First-principles data

| compound | space group | case | theory | result |
|---|---|---|---|---|
| defect chalcopyrite MnGa2S4 | - | Pb on the Ga site (PbGa) (site 1 of 2), 1 in every 10 substituted | r²SCAN | lattice constant a 5.523 Å; lattice constant c 10.34 Å; mean distance from the doped site to its 4 nearest neighbours 2.668 Å; change in volume per atom 3.103 % |
| Ba2HfOS3 | Immm | P on the S site (PS) (next to 1 Hf), 1 in every 15 substituted | r²SCAN | lattice constant a 4.135 Å; lattice constant b 5.055 Å; lattice constant c 16.34 Å; mean distance from the doped site to its nearest neighbour 2.647 Å; change in volume per atom 0.592 % |
| NbRu3Al2 intermetallic | P4/mmm | - | r²SCAN | lattice constant a 3.074 Å; lattice constant c 9.017 Å |
| MgPd3Au12 intermetallic | P4/mmm | Cu on the Pd site (CuPd) (site 2 of 2), 1 in every 6 substituted | r²SCAN | lattice constant a 4.072 Å; lattice constant c 16.26 Å; mean distance from the doped site to its 12 nearest neighbours 2.855 Å; change in volume per atom -0.463 % |
| cobalt palladium germanide (CoPdGe4) | R-3m | Ga on the Co site (GaCo), 1 in every 4 substituted | r²SCAN | lattice constant a 4.047 Å; lattice constant c 21.54 Å; mean distance from the doped site to its 8 nearest neighbours 2.632 Å; change in volume per atom 4.132 % |
| Sr2V2O7 | C2/m | Ti substituting for V, 1 in 6 | HSE06 | lattice constant a 7.644 Å; lattice constant b 9.637 Å; lattice constant c 5.091 Å; mean distance from the doped site to its 4 nearest neighbours 1.803 Å; change in volume per atom 1.294 % |
| yttrium aluminum selenide (Y4AlSe2) | Cmcm | - | r²SCAN | lattice constant a 4.007 Å; lattice constant b 13.37 Å; lattice constant c 13.81 Å; density 4.850 g/cm³; mean distance to the nearest neighbour 2.841 Å; shortest distance between two atoms 2.804 Å |
| MgZn4Se4Te | Imm2 | - | HSE06 | lattice constant a 4.134 Å; lattice constant b 4.135 Å; lattice constant c 29.16 Å; density 4.858 g/cm³; mean distance to the nearest neighbour 2.510 Å; shortest distance between two atoms 2.486 Å |